Simulation summary

With r2SCAN on HSE06 geometries, we obtain for Cr on Ga's site in zinc-blende GaP (space group F-43m) (charge 0, spin 3/2, about C3v symmetry, nucleus: P with 4 Ga at 2.36 to 2.37 Å, 5.93 Å from the atom with the most spin, mean of 6 alike) (remark: the isotropic part lacks core polarization) a ³¹P isotropic hyperfine interaction a_iso of -2.39 MHz and an axial hyperfine parameter b of phosphorus-31 (with A∥ = a + 2b) of -1.36 MHz.

Calculations on a P-for-C substitution complexed with a Sc-for-Si substitution in 4H-CSi (4H polytype, charge +1, spin 1/2, on the quasi-cubic site of C and the quasi-cubic site of Si, about Cs symmetry, nucleus: P with 3 Si at 2.14 to 2.16 Å and 1 Sc at 2.43 Å, part of the defect, 3.32 Å from the atom with the most spin) with DD-PBE0 on HSE06 geometries (remark: the isotropic part lacks core polarization) yield a ³¹P isotropic hyperfine interaction a_iso of -2.72 MHz and an axial hyperfine parameter b of phosphorus-31 (with A∥ = a + 2b) of 3.14 MHz.

With PBEsol on HSE06 geometries, we obtain for a N-for-P substitution complexed with H in an interstitial position in zinc-blende InP (charge 0, spin 1/2, about C3v symmetry, nucleus: P with 4 In at 2.55 Å, 2.55 Å from the atom with the most spin, mean of 3 alike) (remark: the isotropic part lacks core polarization; in a test radical the isotropic part was over 25% off the all-electron value) a ³¹P isotropic hyperfine interaction a_iso of 93.9 MHz and an axial hyperfine parameter b of phosphorus-31 (with A∥ = a + 2b) of 16.0 MHz.